Crystal & Symmetry & Case & Functional & Remark & Result \\
\hline
Pt1 Te1 & R3̄m, rhombohedral & Ru at the Pt position, site fraction 1/14 & rMGGAC & - & density of electronic states g(E) within roughly 0.4 eV on either side of the Fermi level 0.471 states/eV per atom \\
Cu1 O3 Si1 & Pmma, orthorhombic & Pd at the Cu position, site fraction 1/6 & r²SCAN+D3(BJ) & not the ground state & lattice parameter a 8.611 Å; lattice parameter b 2.844 Å; cell parameter along the c axis 4.698 Å; average bond length at the dopant site (4 nearest neighbors) 1.994 Å; relative change in volume per atom 2.209 % \\